Simulation summary

With r2SCAN, we obtain for MgZnTe2 in No. 26 (+2.4% (100) biaxial strain, out-of-plane dimension fixed) (remark: without LO-TO splitting) a maximum zone-center phonon frequency (no LO-TO splitting) of 243 cm⁻¹.
With PBEsol, we obtain for SrCuGe3 in I4mm a K0 of 73 GPa.